Computed values

When CoPdNi (P3m1) is calculated with DFT (LDA) (remark: doubtful: it includes the strain energy of another functional's geometry), the formation enthalpy is 0.11 eV atom⁻¹. When a nanosheet of ordered InSe0.5S0.5 is calculated with DFT (LDA) (remark: doubtful: it includes the strain energy of another functional's geometry), the formation enthalpy is -0.49 eV atom⁻¹. When MgCdHg2Te4 (Pc) ((2,2) superlattice) is calculated with SevenNet-0+D3(BJ) (machine-learned potential), the formation enthalpy is -0.34 eV atom⁻¹. We ran DFT-PBEsol on Sn4S4SeTe3 (Cm) and found that its formation enthalpy is -0.27 eV atom⁻¹. When BiScO3 (R3c) is calculated with DFT-PBE, the formation enthalpy is -2.35 eV atom⁻¹. We ran DFT-PBE on In2AlGaO6 (R3) (1 + 1 superlattice) and found that its formation enthalpy is -1.94 eV atom⁻¹. We ran PET-OMAD-S (machine-learned potential) on NaAgAuAs (Amm2) ((1,1) superlattice) and found that its formation enthalpy is -0.15 eV atom⁻¹. We ran WC on V2CAs (P6_3/mmc) (remark: doubtful: it includes the strain energy of another functional's geometry) and found that its formation enthalpy is -0.60 eV atom⁻¹. We ran DFT (LDA) on MnSTe (P2/m) (remark: doubtful: it includes the strain energy of another functional's geometry) and found that its formation enthalpy is -0.36 eV atom⁻¹. We ran DFT-PBEsol on HfGeZr2O8 (P1) ((2,2) superlattice) (remark: doubtful: it includes the strain energy of another functional's geometry) and found that its formation enthalpy is -3.09 eV atom⁻¹. When ZrSnS3Se (P3m1) is calculated with SevenNet-l3i5+D3(BJ) (machine-learned potential), the formation enthalpy is -1.00 eV atom⁻¹. When Cd2MnNiS4 (P3m1) ((2,2) superlattice) is calculated with DFT-PBE, the formation enthalpy is -0.44 eV atom⁻¹. When CsSnClBr2 (P4/mmm) is calculated with DFT-PBE, the formation enthalpy is -1.37 eV atom⁻¹. When tetragonal AgInSe2 is calculated with WC (remark: doubtful: it includes the strain energy of another functional's geometry), the formation enthalpy is -0.36 eV atom⁻¹. As measured, AgInSe2 (I-42d) has a formation enthalpy of -241.8 kJ/mol. We ran PET-OMAD-S (machine-learned potential) on HfZrTi2Nb2N6 (P3m1) ((1,1) superlattice) and found that its formation enthalpy is -1.69 eV atom⁻¹. When MoNiCuIr (Pmmm) is calculated with DFT-PBEsol, the formation enthalpy is 0.09 eV atom⁻¹. We ran r2SCAN+rVV10 on WMoCSi (P3m1) (remark: doubtful: it includes the strain energy of another functional's geometry) and found that its formation enthalpy is -0.05 eV atom⁻¹. We ran optB88-vdW on TaMoSe2S2 (P3m1) ((4,4) superlattice) (remark: doubtful: it includes the strain energy of another functional's geometry) and found that its formation enthalpy is -0.92 eV atom⁻¹. We ran rSCAN on ordered PdSi0.5Ge0.5 (P2_1/c) ((2,2) superlattice) (remark: doubtful: it includes the strain energy of another functional's geometry) and found that its formation enthalpy is -0.46 eV atom⁻¹. We ran DFT-PBE on HgZnSeS (R3m) (4 + 4 superlattice) and found that its formation enthalpy is -0.42 eV atom⁻¹. When CaLaBi (Cmm2) ((2,2) superlattice) is calculated with DFT-PBE (remark: doubtful: it includes the strain energy of another functional's geometry), the formation enthalpy is -0.70 eV atom⁻¹. We ran DFT (LDA) on AuBiPCl (R3m) (remark: doubtful: it includes the strain energy of another functional's geometry) and found that its formation enthalpy is -0.08 eV atom⁻¹. We ran DFT-PBEsol on FeMnB2 (Pmc2_1) and found that its formation enthalpy is -0.49 eV atom⁻¹. When Al2GaP3 (P3m1) is calculated with DFT-PBEsol, the formation enthalpy is -0.52 eV atom⁻¹.